Computed values

Compound	Space group	Method	Density of states within about 0.2 eV of the Fermi level [states/eV per atom]	Spin polarisation near the Fermi level [%]	Largest spin moment on one atom [μB]
VSn2S3Se3	P3m1	DFT-LDA	0.271	61.47	1.097